Calculated properties

Within HSE06 on r²SCAN geometries, a Ga atom (bonded to 4 O; 3.64 Å from the defect) at an O vacancy holding two H (charge +2; as one H on metal and a hydroxyl; the missing O was bonded to 2 In and 2 Ga; nearest metals Ga at 1.8 Å, In at 2.0 Å, Ga at 2.4 Å, In at 2.6 Å and In at 3.7 Å) in a-InGaZnO4 (cooling rate 270 K/ps) (remark: such values missed their lab check; a learned potential made the glass) is found to have a C_Q(⁷¹Ga) of -19.3 MHz.